compound  space group  case  functional  result
FeGa  P4/mmm, no. 123  -  r2SCAN+rVV10  ΔH_f -0.1 eV atom⁻¹
Sb3O2Se3  I4/mmm, no. 139  -  r2SCAN+rVV10  density 6.30 g cm⁻³; decomposition energy (negative if stable) 142 meV per atom; cohesive energy (E_coh) 3.40 eV atom⁻¹
In2BiSb  P-4m2, no. 115  -  r2SCAN+rVV10  B_0 42 GPa
Cu2Al2Te3S  C2, no. 5  -  r2SCAN+rVV10  B_0 65 GPa
BaNi2Al9 (0001) surface  P6/mmm, no. 191  treated as non-magnetic  DFT (r2SCAN)  surface energy γ 1.1 J/m^2
MgTeO4  Cmcm, no. 63  -  DFT (r2SCAN)  calculated E_g 2.4 eV
hexagonal Ga2S3  -  -  the study of doping limits (r2SCAN, against HSE06's band edges)  n-type doping limit (E_CBM − E_F) 0.20 eV; p-type dopability limit above the valence band edge 0.26 eV; larger of the doping-limit offsets E_C − E_lim(n) and E_lim(p) − E_V 0.26 eV
CuIn3Sb2Te2  P-4m2, no. 115  temperature: 300  hybrid DFT (HSE06)  κ_L,c (300 K, BTE, HSE06) 5.28 W/m·K